First-principles data

When the band of the C-H stretch of CH bonded to two C and Hf (5 modes per cell) at the reacting site after the step O-H* + HfCp(NMe2)3 → O-Hf(C5H5)(NMe2)2* + HNMe2 on (101) surface of α-cristobalite SiO₂ with 4.9 Q³ silanols/nm² (cell covering 1.6 square nanometres) is calculated with DFT (PBEsol) (remark: not checked against measurements; the product may have lower forms), the IR intensity per cell with the field normal to the surface is 9.0 km/mol.

We ran rev-vdW-DF2 on the band of the N-C stretch of CH2 bonded to C and N (mixed with the N-C stretch of CH3 bonded to N; skeletal bend at Si bonded to N and three Si; one mode per cell) at the reacting site after the step Si-H* + Hf(NEtMe)4 → Si-NEtMe* + HfH(NEtMe)3 on H/Si(100)-(2×1) at 1 ML coverage (one H on each dimerized Si) (cell covering 1.2 square nanometres) (remark: not checked against measurements; the product may have lower forms) and found that its IR intensity per cell with the field normal to the surface is 1.6 km/mol.